With r²SCAN, we obtain for the La-Mg-Ga compound LaMg3Ga2 [Immm, no. 71] a D(E_F) of 0.20 per eV per atom.
Calculations on copper aluminum telluride (Cu5Al2Te7) [C2, no. 5] with r2SCAN+rVV10 yield a D(E_F) of 0.52 per eV per atom.